Computed values

r2SCAN0 run on NaCuZr2F11 (P-1, triclinic) finished: computed gap between the highest occupied and lowest unoccupied levels = 6.701 eV, largest atomic spin magnetic moment = 0.880 Bohr magnetons
r²SCAN run on In3GaN2As2 (Cm, monoclinic), neutral antisite indium on the gallium sublattice (In_Ga), 48-atom supercell finished: computed gap between the highest occupied and lowest unoccupied levels = 0.000 eV